With r2SCAN+rVV10, we obtain for InNaP2S6 (R3) a shear modulus of 16 GPa and a Young's modulus of 40 GPa.
Calculations on ordered Cd0.4Zn0.6Se0.6S0.4 (P21) with DFT-r2SCAN yield a shear modulus of 24 GPa and a Young's modulus of 64 GPa.
Calculations on intermetallic YNi2(11-22) (P6/mmm) with DFT-r2SCAN (remark: on (11−22), next to Ni and Y) yield an energy barrier for dissociating gaseous CH4 on the surface (r²SCAN) of 0.69 eV, a r2SCAN CH4* dissociation barrier of 0.92 eV, an ETS(CH4 dissociation, r²SCAN) of 0.69 eV and a CH4 dissociated-state energy with the fragments next to each other (r2SCAN meta-GGA) of -0.61 eV.
Calculations on Ta2CSeS (P3m1) with r2SCAN+rVV10 yield an interlayer sliding barrier of 2.23 meV/Å² and an interlayer slip barrier (harder-to-shear interface if there are two) of 2.23 meV/Å².